DFT results

tetragonal In2BP3 in I-4m2, substitutional iron on the indium site, 1 out of 10; DFT-PBEsol (remark: doubtful); net spin moment of the cell 1 μB
rhombohedral Ca3Gd4O9 (calcium gadolinium oxide) in R3, substitutional indium on the calcium site (site 3 of 3), 1 out of 6; DFT-r2SCAN (remark: doubtful); net spin moment of the cell 56.12 μB; largest spin moment on one atom 6.764 μB
orthorhombic Na2PbI4 (sodium lead iodide) in Cmmm, substitutional antimony on the lead site, 1 out of 4; DFT-PBEsol (remark: doubtful); net spin moment of the cell 0.333 μB; largest spin moment on one atom 0.154 μB
tetragonal RhPtPd6 intermetallic in P4/mmm, substitutional cobalt on the palladium site (next to 8 Pd, 2 Pt and 2 Rh), 1 out of 24; DFT-r2SCAN (remark: doubtful); net spin moment of the cell 17.14 μB